CGeSi₄ (space group P3m1, trigonal), indium at the germanium position (InGe), -2% biaxial strain in the (0001) plane (indexed on the ordered cell), 1 in 4 / GGA-PBEsol / density of electronic states g(E) within roughly 0.4 eV on either side of the Fermi level: 0.206 states/eV per atom